- GeSi₂N₄ [Cc], ε_[001] = -1%, uniaxial: GGA-PBEsol average volume per atom 10.1 Å³ per atom
- Al₂PAs [R3m], ε_[112̄0] = -0.75%, uniaxial: SevenNet-l3i5+D3(BJ) (machine-learned potential) (remark: without LO-TO splitting) maximum zone-center phonon frequency (no LO-TO splitting) 422 cm⁻¹
- HfZr3O8 [C222]: GGA-PBEsol E_f -3.55 eV atom⁻¹
- Mg2GeSiN4 [P21]: PBE+D3 hole conductivity effective mass (directional harmonic mean) 1.592 m₀